Computed values

α-HfBaP$_{2}$O$_{8}$, under uniaxial strain of -1.5% in the [001] direction | HSE06+BSE | E$_{b}$^exc of the direct-exciton ground state: 1.339 eV | E$_{opt}$ (first bright exciton): 5.722 eV | 589 nm refractive index with excitonic contributions included: 1.781